{"formula": "low-density a-InGaZnO4 (ρ = 5.53 g/cm³)", "case": "O atom (bonded to 3 In; 3.22 Å from the defect) at an O vacancy (charge 0; the missing O was bonded to 3 In and 1 Ga; nearest metals In at 1.5 Å, Ga at 1.8 Å, In at 2.6 Å, In at 2.7 Å and Ga at 3.2 Å)", "xc": "r2SCAN", "remark": "such values missed their lab check; a learned potential made the glass; includes a lasting rearrangement of the glass", "¹⁷O NMR quadrupolar coupling parameter C_Q [MHz]": 2.90, "asymmetry η_Q of the quadrupole coupling tensor": 0.66}